First-principles data

GaAs [F-43m], Zn on Ga's site at the intrinsic stacking fault on (111), charge -1 | PBEsol on r2SCAN geometries (remark: not checked against measurements) | segregation energy (on the site nearest the fault plane, negative if bound, from the side of the polar fault on which the guest's energy is lower): 0.017 eV | segregation energy (on the lowest site near the fault, negative if bound, from the side of the polar fault on which the guest's energy is lower): 0.006 eV
N on O's site in amorphous In2O3, charge -1, as a nitride ion, with N bonded to In at 2.11 Å, In at 2.13 Å, In at 2.13 Å, In at 2.22 Å | r2SCAN (remark: a learned potential made the glass) | highest harmonic wavenumber of the defect's atoms, with the host held: 623 cm-1 | Bader charge of that N: -1.52 e
monolayer α-In2Se3 (tetrahedral side down) sliding over monolayer α-In2Se3 (tetrahedral side up) from the AcBbA BcCaB to the AcBbA CaAbC configuration, at -4% biaxial strain, sites lettered from the bottom, anions in capitals | r2SCAN+rVV10 (remark: this method missed its lab check; a layer's own planes slip at some shifts, so it may keep its form only by symmetry) | width of a shear domain wall (Frenkel-Kontorova model): 4.19 nm
CH3CH2CH2 on N-terminated ε-TaN(10-11) | r2SCAN+rVV10//rev-vdW-DF2 (remark: the same calculation in rev-vdW-DF2 missed its lab check) | formation energy (against CH4(g) and H2(g)): 0.67 eV
amorphous Si2N2O with 1.7 NH2, 3.4 OH and 3.4 NH per nm², reaction N-H* + MoOCl4 → N-MoOCl3* + HCl, 1.18 nm² cell | optB88-vdW//r2SCAN+rVV10 (remark: not checked against measurements; its edge-sharing tetrahedra may be unusually reactive; one patch of a glass that a learned potential made; other bonds change too; the slab has a lower form) | reaction energy (from the separated reactants to the adsorbed products): -0.51 eV | reaction energy (from the separated reactants to the separated products): -0.19 eV | desorption energy of the gaseous product: 0.32 eV
4H-SiC [P63mc], interstitial W, 4H polytype, neutral | HSE06 (remark: from a small supercell, whose images affect the defect strongly) | distance from W to C (the 3 nearest C): 2.18 Å | stretching force constant between W and C (the 3 nearest C): 16.4 eV/Å² | distance from W to Si (the 3 nearest Si): 2.21 Å | stretching force constant between W and Si (the 3 nearest Si): 19.1 eV/Å² | distance from W to C (the 4th to 6th nearest C): 2.31 Å | stretching force constant between W and C (the 4th to 6th nearest C): 7.3 eV/Å²
hydroxylated monoclinic HfO2(-111), with 2.3 terminal OH and 2.3 bridging OH per nm², surface O atom (bonded to H and Hf, and to Hf of the adsorbate; 0.1 Å above the adsorbate-free surface's top heavy atom) beside the adsorbed product of the step O-HfBr3* + H2O → O-HfBr2(OH)* + HBr (earlier: HfBr4 binds at O-H and loses Br as HBr), coverage 0.76 per nm² | r2SCAN on r2SCAN+rVV10 geometries (remark: the product may have lower forms) | Bader charge of O (ground state): -1.30 e | Bader charge of O (with the core hole, counting its charge): -0.83 e
gas-phase ligand-exchange reaction AlCl3 + BH3 → AlHCl2 + BH2Cl | CCSD(T)//ωB97X-D3(BJ) (remark: not checked against measurements) | reaction enthalpy at 298 K: 49.0 kJ/mol
the aqueous cleavage of the Si-O bond of SiF3-OSi(OH)F2 (a cluster model of SiO2) by acid hydrolysis with H3O⁺, 3 further explicit waters, etchant at 1 mol/L, associative path | r2SCAN-D4/SMD//B3LYP-D4 (remark: this method missed its lab check; probably too high, as the hydronium must stay beside the bond) | Gibbs energy barrier at 25 °C (largest rise from the reactants or any minimum reached first): 60.7 kJ/mol | log10 of the Eyring rate per bond in s⁻¹ (25 °C, 1 mol/L of etchant): 2.2
amorphous silicon oxycarbide with 9% C and no H (modelled as Si42C10O64), reaction Si-C + NH3 → Si-NH2 + H-C of one molecule with one Si-C bond, mean over 3 typical bonds | r2SCAN+rVV10 (remark: this method missed its lab check on reaction energies; the glass is a bond-switching model) | reaction energy (from the free gas and the empty glass, negative if favourable): 0.94 eV
hexagonal Ta2AlC [P63/mmc], vacancy-mediated cobalt diffusion, on Al's site, paired with a vacancy of Al | RPBE on r2SCAN geometries (remark: the same calculation in r2SCAN missed its lab check; a lower path may be missing; diffusion in real samples may be far faster) | activation energy of diffusion with equilibrium vacancies (against bulk Al): 3.50 eV
SrRuO3/t-PbTiO3 (P4mm)/SrRuO3 (001) junction with RuO2-terminated electrodes at zero bias (short circuit), 17 cation planes thick, ending in PbO, cubic perovskite SrRuO3 strained to fit the film, abrupt single-domain model, with Ba in place of all the outermost cations at its top interface, polarized toward the top interface | LDA on r2SCAN+rVV10 geometries (remark: the same calculation in HSE06 missed its lab check; carriers spilled into the film in r2SCAN+rVV10, so barriers and fields reflect a pinned band edge, not the interface) | electron barrier (interface that the polarization points away from): 0.81 eV | electron barrier (interface that the polarization points toward): -0.30 eV | hole barrier (interface that the polarization points away from): 0.72 eV | hole barrier (interface that the polarization points toward): 1.83 eV